First-principles data

Crystal, Space group, Method, Conduction-band effective mass [m₀]
RbK2Cu3As2, R-3m, DFT (PBEsol), 0.34
Ba₂SrCaTa₂O₉, P3̄m1, DFT (PBEsol), 0.62